Computed values

Compound; Space group; Theory; Result
BAlSb2; P-4m2, #115; MACE-MPA-0 (machine-learned potential); cell volume per atom 23.8 Å3/atom
InGaAlSb3; Cm, #8; GW (G0W0 from PBE); theoretical bandgap 0.94 eV